| formula | space group | case | functional | remark | result |
|---|---|---|---|---|---|
| RhPt2Sn2 | P-3m1 | - | r2SCAN+SOC | - | density of states N(E) averaged over approximately EF ± 0.2 eV 0.536 states/eV per atom |
| MgRuPdIn | F-43m | -1.6% biaxial strain in the (111) plane | r2SCAN meta-GGA | - | density of states N(E) averaged over approximately EF ± 0.2 eV 0.386 states/eV per atom; mean magnitude of the group velocity on the Fermi surface 6.074 10⁵ m/s; strain-induced change in total energy 7.773 meV atom⁻¹; average in-plane stress (tensile positive) -5.008 GPa |
| intermetallic RuNiCuAl2 | I4mm | - | LAK | - | density of states N(E) averaged over approximately EF ± 0.2 eV 0.420 states/eV per atom |
| InAl4N2As3 | I-4m2 | - | WC | - | density of states N(E) averaged over approximately EF ± 0.2 eV 0.120 states/eV per atom |
| ScNi4Au | F-43m | +1.2% uniaxial strain along [111] | r2SCAN+SOC | - | density of states N(E) averaged over approximately EF ± 0.2 eV 0.950 states/eV per atom; strain-induced change in total energy 1.309 meV atom⁻¹; uniaxial tensile stress (negative in compression) 2.810 GPa |
| Bi2SeS | R3m | - | r2SCAN meta-GGA | - | density of states N(E) averaged over approximately EF ± 0.2 eV 0.379 states/eV per atom; mean magnitude of the group velocity on the Fermi surface 6.971 10⁵ m/s |
| intermetallic TiCo2Pt | P4/mmm | -1.5% isotropic strain within the (001) plane | PBEsol+SOC | - | density of states N(E) averaged over approximately EF ± 0.2 eV 0.880 states/eV per atom; largest on-site spin moment 1.082 μ_B; highest atom-resolved orbital moment mL in absolute value 0.066 μ_B |
| yttrium iron gallium carbide (YFe2Ga2C) | P4/mmm | +3% isotropic strain within the (001) plane | HSE06 hybrid DFT | - | density of states N(E) averaged over approximately EF ± 0.2 eV 0.263 states/eV per atom; strain-induced change in total energy 29.65 meV atom⁻¹; average in-plane stress (tensile positive) 11.28 GPa |
| YTa2Si2C | P4/mmm | - | HSE06 hybrid DFT | - | density of states N(E) averaged over approximately EF ± 0.2 eV 0.369 states/eV per atom |
| intermetallic Ta2Co | I4/mcm | - | TPSS | - | density of states N(E) averaged over approximately EF ± 0.2 eV 0.835 states/eV per atom |
| BaMgCu2Al2 | P-3m1 | - | HSE06 hybrid DFT | - | density of states N(E) averaged over approximately EF ± 0.2 eV 0.379 states/eV per atom; G_VRH 30.54 GPa; polycrystalline Young's modulus (Hill) 76.24 GPa; elastic tensor component C11 106.5 GPa; elastic tensor component C12 28.85 GPa; elastic tensor component C13 23.92 GPa |
| NbRuIrCo | Pmmm | - | HSE06 hybrid DFT | - | density of states N(E) averaged over approximately EF ± 0.2 eV 0.465 states/eV per atom; mean magnitude of the group velocity on the Fermi surface 5.935 10⁵ m/s; G_VRH 177.8 GPa; polycrystalline Young's modulus (Hill) 446.7 GPa; VRH Poisson's ratio 0.256; longitudinal sound velocity vl (polycrystalline) 6.304 km s⁻¹ |
| titanium tungsten nitride (TiW2N3) | Cm | - | rSCAN | - | density of states N(E) averaged over approximately EF ± 0.2 eV 0.314 states/eV per atom |
| Sr2IrRuFe2Ge4 | C222 | - | HSE06 hybrid DFT | - | density of states N(E) averaged over approximately EF ± 0.2 eV 0.337 states/eV per atom; spin polarization ratio near the Fermi energy 25.15 %; largest on-site spin moment 3.203 μ_B |
| Ca2AuMg | P4/mmm | - | r2SCAN meta-GGA | - | density of states N(E) averaged over approximately EF ± 0.2 eV 0.767 states/eV per atom; mean magnitude of the group velocity on the Fermi surface 5.126 10⁵ m/s; Drude ħω_p (rms average over x, y and z) 5.323 eV; in-plane Drude plasma frequency 5.489 eV; free-carrier plasma energy in the c direction 4.975 eV; ρ × λ (directional average) 11.96 10⁻¹⁶ Ω m² |
| ZnMn4S2Te3 | R3m | on the lattice of ZnCd4S2Te3 | DFT-LDA | - | density of states N(E) averaged over approximately EF ± 0.2 eV 0.494 states/eV per atom; spin polarization ratio near the Fermi energy -67.07 %; largest on-site spin moment 4.397 μ_B |
| TiRhAs | P-62m | - | TPSS | - | density of states N(E) averaged over approximately EF ± 0.2 eV 0.607 states/eV per atom |
| ordered Sn0.5Ge1.5C | Cm | at p = 4 GPa | DFT-LDA | doubtful | density of states N(E) averaged over approximately EF ± 0.2 eV 0.237 states/eV per atom |
| molybdenum vanadium carbide (MoV2C2) | R-3m | - | DFT (PBEsol) | - | density of states N(E) averaged over approximately EF ± 0.2 eV 0.755 states/eV per atom; G_VRH 138.6 GPa; polycrystalline Young's modulus (Hill) 352.6 GPa; elastic tensor component C11 489.6 GPa; elastic tensor component C12 128.2 GPa; elastic tensor component C13 162.1 GPa |
| intermetallic MnIr3 | Pm-3m | - | r2SCAN+SOC | - | density of states N(E) averaged over approximately EF ± 0.2 eV 1.080 states/eV per atom; largest on-site spin moment 3.301 μ_B; highest atom-resolved orbital moment mL in absolute value 0.135 μ_B |
| intermetallic CrAu2Pd | P4/mmm | - | LDA+SOC | - | density of states N(E) averaged over approximately EF ± 0.2 eV 0.722 states/eV per atom; largest on-site spin moment 3.408 μ_B; highest atom-resolved orbital moment mL in absolute value 0.023 μ_B |
| scandium zirconium vanadium arsenide (ScZrV2As2) | I4mm | - | WC | - | density of states N(E) averaged over approximately EF ± 0.2 eV 0.441 states/eV per atom |
| intermetallic BaMg2Ag4 | I4/mmm | - | DFT-LDA | doubtful | density of states N(E) averaged over approximately EF ± 0.2 eV 0.311 states/eV per atom |
| cubic ZrC | - | -2% strain applied along the [111] axis | r2SCAN meta-GGA | - | density of states N(E) averaged over approximately EF ± 0.2 eV 0.133 states/eV per atom; strain-induced change in total energy 6.655 meV atom⁻¹; uniaxial tensile stress (negative in compression) -8.097 GPa |